FeIr<sub>6</sub>Ga<sub>5</sub> (C2/m, #12), point defect Si<sub>Ga</sub> (site 3 of 3), 1/10 substitution / PBEsol / density of states within about 0.4 eV of the Fermi energy 0.676 states/eV per atom / spin polarization P close to the Fermi level -40.14 % / total magnetic moment per cell 7.757 Bohr magnetons / largest on-site spin moment 3.058 Bohr magnetons
Ca<sub>2</sub>IrPdZn (Imm2, #44) / r²SCAN / cell volume per atom 21 Å³/atom
PtAl4Si (P4/mmm), neutral Pt vacancy, 24-atom cell / HSE06 / density of states within about 0.4 eV of the Fermi energy 0.304 states/eV per atom
HgZnSeTe (P-4m2), Cu substituting for Zn (next to 4 Te), 1 in 8 / r²SCAN+SOC (remark: doubtful: it includes the strain energy of another functional's geometry) / substitutional energy 1.0 eV
Co3Pt3Ni2 (Immm) / EAM (force field) / bulk modulus K 210 GPa
(11-20)-oriented FrZnBi surface (P-6m2, #187), 9.4 Å slab / PET-MAD-S 1.6 (machine-learned potential) / γ<sub>surf</sub> 0.3 J m-2
(110)-oriented CrIr<sub>2</sub>Zn surface (P4/mmm, #123), 3.8 Å slab / r²SCAN / work function Φ 5.0 eV
Sc2V2Ge2N (I4/mmm) / r²SCAN+D3(BJ)-ATM (remark: doubtful: the cell's symmetry or starting geometry may have kept it from a lower structure) / density of states within about 0.4 eV of the Fermi energy 0.778 states/eV per atom
Sr<sub>3</sub>Ta<sub>2</sub>O<sub>8</sub> (R-3m, #166), point defect V<sub>O</sub><sup>0</sup> (2-fold site), vs. pure elements, 52 atoms/cell / r²SCAN / energy of formation 5.8 eV
Ba3Bi2 (P-3m1) / LDA / cell volume per atom 43 Å³/atom
MnPdO4 (C2/m) / r²SCAN+rVV10 (remark: not the ground state) / largest on-site spin moment 2.709 Bohr magnetons
(010)-oriented Ni<sub>3</sub>Sb<sub>2</sub>As<sub>2</sub> surface (P2<sub>1</sub>/c, #14), 9.5 Å slab / HSE06 / density of states within about 0.2 eV of the Fermi energy 0.383 states/eV per atom